| Compound | Case | Theory | Remark | Result |
|---|---|---|---|---|
| HCl etching of the In-O bond of the In(OH)2(H2O)-OGa(OH)2(H2O) cluster (model of an In, Ga, Zn or Sn oxide, e.g. IGZO or ITO) in water | 3 additional explicit water molecules, 1 M preassociated etchant, incoming ligand binds to the metal first | PBE0-D3(BJ)/SMD//B3LYP-D4 | this method missed its lab check; the change with temperature is unreliable; the metal has fewer neighbors than in many solids, so may react far more easily than its film; the metal may hold too few waters; ωB97M-V's barriers on metals are below measured ones; forms with a further bridge, which can be much lower, were left out | base-10 logarithm of the per-bond Eyring rate in s⁻¹ at 80 °C and a pre-associated etchant concentration of 1 mol L⁻¹ 8.2 |
| the aqueous cleavage of the Si-C bond of Si(OH)3-CH3 (a cluster model of a low-k organosilicate) by OH⁻ | no further explicit waters, etchant at 1 mol/L, associative path | LC-ωPBE-D3(BJ)/SMD//B3LYP-D4 | this method missed its lab check; the change with temperature is unreliable; B3LYP-D4 and ωB97M-V disagree, so the saddle may be misplaced; with so few waters the barrier may be far off | log10 of the Eyring rate constant per bond (s⁻¹) at 80 °C and 1 M etchant -5.5 |